Calculated properties

crystal	system	theory	remark	segregation energy of Dy from the film's middle, negative if favorable [eV per Dy]
slab model of the monoclinic Hf₀.₅Zr₀.₅O₂ (-111) surface (P21/c, free-standing, 6 cation layers)	alternate hafnium and zirconium planes, bare faces, 2 dysprosium in place of hafnium and 1 oxygen vacancy per 44 Å² cell, dopants in the first cation layer from the surface	LDA on r²SCAN+rVV10 geometries	the same calculation in r2SCAN+rVV10 missed its lab check	-1.052